{"formula": "Al6P3As2Sb", "sg": "P3m1", "xc": "GGA-PBEsol", "remark": "doubtful: the gap is so narrow that the bands may be inverted", "conduction-band effective mass [m_0]": 0.37}
{"formula": "Zr2GeSiO8", "sg": "I-4", "case": "-3.6% uniaxial strain along [001]", "xc": "GGA-PBEsol", "conduction-band effective mass [m_0]": 1.75}
{"formula": "PbBi2SnO6", "sg": "R3", "case": "-1% biaxial strain in the (10-10) plane", "xc": "RPBE", "remark": "doubtful: the k-points may have missed a band edge, or a crossing of bands", "conduction-band effective mass [m_0]": 0.96}
{"formula": "InGa2Al2As5", "sg": "Cm", "case": "-1% uniaxial strain along [010]", "xc": "GGA-PBEsol", "conduction-band effective mass [m_0]": 0.04}
{"formula": "ordered Cd0.2Zn0.8S", "sg": "P3m1", "case": "-1% biaxial strain in the (0001) plane", "xc": "r²SCAN", "conduction-band effective mass [m_0]": 0.24}
{"formula": "LaPb2TaO6", "sg": "R3", "case": "R3 order with 59% unlike pairs", "xc": "GGA-PBEsol", "conduction-band effective mass [m_0]": 1.50}
{"formula": "Mg2SiO4", "sg": "P-3m1", "case": "+2% uniaxial strain along [0001], other dimensions held", "xc": "LDA", "conduction-band effective mass [m_0]": 0.41}
{"formula": "Ga4Al2P3As3", "sg": "Cm", "xc": "PBE+D3(BJ)", "conduction-band effective mass [m_0]": 0.10}
{"formula": "ZrSiO4", "sg": "P4/nbm", "case": "+3% shear strain between [100] and [001]", "xc": "GGA-PBEsol", "remark": "doubtful", "conduction-band effective mass [m_0]": 1.94}
{"formula": "ZrTi3O8", "sg": "P2/m", "case": "+1.5% biaxial strain in the (100) plane", "xc": "GGA-PBEsol", "remark": "doubtful", "conduction-band effective mass [m_0]": 0.93}
{"formula": "Zn6S3SeTe2", "sg": "P3m1", "xc": "GGA-PBEsol", "conduction-band effective mass [m_0]": 0.12}
{"formula": "Sc3InAl2N6", "sg": "Cm", "case": "+0.75% biaxial strain in the (001) plane", "xc": "LDA", "conduction-band effective mass [m_0]": 0.48}
{"formula": "Cd2Mg6S5Se3", "sg": "P3m1", "case": "-1.5% biaxial strain in the (0001) plane", "xc": "PBE+D3(BJ)", "conduction-band effective mass [m_0]": 0.22}
{"formula": "Pb2ZrTiO6", "sg": "P4mm", "xc": "GGA-PBE", "remark": "doubtful", "conduction-band effective mass [m_0]": 0.97}
{"formula": "tetragonal PbTiO3", "sg": "P4mm", "case": "+3% uniaxial strain along [110]", "xc": "GLLB-SC", "remark": "doubtful", "conduction-band effective mass [m_0]": 1.15}
{"formula": "baddeleyite (ZrO2)", "case": "-1.5% biaxial strain in the (010) plane", "xc": "WC", "conduction-band effective mass [m_0]": 1.20}
{"formula": "BaSnO2", "sg": "R3m", "xc": "r²SCAN", "conduction-band effective mass [m_0]": 1.08}
{"formula": "Hf2ZrTiO8", "sg": "C222", "case": "+2.4% biaxial strain in the (001) plane", "xc": "r2SCAN+D3(BJ)", "remark": "doubtful", "conduction-band effective mass [m_0]": 1.03}
{"formula": "PbCaHf2O6", "sg": "P4/mmm", "xc": "GGA-PBE", "conduction-band effective mass [m_0]": 0.62}
{"formula": "Al5InWO12", "sg": "P1", "xc": "GGA-PBEsol", "conduction-band effective mass [m_0]": 2.82}
{"formula": "GeSn2N4", "sg": "P2_1/m", "case": "+3% uniaxial strain along [001], other dimensions held", "xc": "r²SCAN", "conduction-band effective mass [m_0]": 0.13}
{"formula": "monoclinic GaAlO3", "case": "+2.4% biaxial strain in the (010) plane, other dimensions held", "xc": "GGA-PBE", "conduction-band effective mass [m_0]": 0.29}
{"formula": "K2LiInCl6", "sg": "P4/mmm", "xc": "GGA-PBEsol", "conduction-band effective mass [m_0]": 0.59}
{"formula": "NaLiB2O4", "sg": "I-4", "case": "at 4.5 GPa", "xc": "GGA-PBE", "conduction-band effective mass [m_0]": 0.66}